| Compound | Space group | Theory | Remark | Total (electronic + ionic) dielectric constant |
|---|---|---|---|---|
| BaSr2Ti2SnO9 | P3m1 | PBE | - | 367.4 |
| beta-magnesium chloride | P-3m1 | PBE+D3(BJ) | - | 5.4 |
| In2Ga3N5 | C2 | PBEsol | doubtful | 12.7 |
| KMgSb | P4/nmm | PBEsol | - | 12.5 |
| Ga2Al3P3As2 | Imm2 | PBE | - | 12.0 |
| KLiTa2O6 | C2 | PBEsol | - | 12.6 |
| In5AlP6 | Pmm2 | PBEsol | doubtful | 13.8 |
| Y2Sc2In3N7 | Imm2 | PBEsol | doubtful | 90.7 |